Calculated properties

According to TASK, near-interface Sn_Ga in an a-HfO2/a-InGaZnO4 stack (1.2 Å from interface 1 on the amorphous InGaZnO4 side) (remark: one site in one model; shallow levels aren't counted; includes a wider rearrangement of the stack) has a stable charge across the gap of amorphous InGaZnO4 of 1 e.

According to r²SCAN, substitutional N on an O site with added F near the amorphous SiO2/amorphous InGaZnO4 interface (3.0 Å from interface 1 on the amorphous InGaZnO4 side) (remark: one site in one model; shallow levels aren't counted; includes a wider rearrangement of the stack; its depth differs with its charge) has a stable charge across the gap of amorphous InGaZnO4 of 4 e.

According to HISS, near-interface Al_Ga in an a-Al2O3/a-InGaZnO4 stack (d = 4.0 Å from interface 1 into a-InGaZnO4, local coordination 4 × O) (remark: one site in one model; shallow levels aren't counted) has a stable charge across the gap of amorphous InGaZnO4 of 0.00 e.